Calculated properties

With DFT-PBEsol, we obtain for TiSi (space group Cmmm) a longest distance from Ti to its first shell of neighbours of 2.795 Å. With DFT-PBE, we obtain for HfTi3Si3Ge (space group Pm) (+1.2% biaxial strain in the (010) plane) a longest distance from Ti to its first shell of neighbours of 2.892 Å and a strain normal to the (010) plane of -0.923 %. With DFT-PBEsol, we obtain for Ca2Ti2MnO8 (space group C2/m) (-1% biaxial strain in the (001) plane) a longest distance from Ti to its first shell of neighbours of 2.067 Å and a strain normal to the (001) plane of 1.015 %. Calculations on TiNbSi4 (space group F222) with DFT-PBEsol yield a longest distance from Ti to its first shell of neighbours of 3.206 Å.